DFT results

compound & system & functional & remark & stretched C-H bond length in the TS geometry (bond breaking) [Å] & TS imaginary mode frequency with a frozen slab (absolute value) [cm-1] & Bader charge on the adsorbate in the transition state (net) [e] & ZPVE correction to the forward barrier height [eV] \\
\hline
reaction Ru(CH2CHCH2)2(cod)* → Ru(cyclo[CCH2CH2CHCHCH2CH2CH])(CH2CHCH2)2* + H* on Ru(0001) & cod: 1,5-cyclooctadiene & rev-vdW-DF2 & it probably has a faster way to split & 1.51 & 666 & -0.28 & -0.22 \\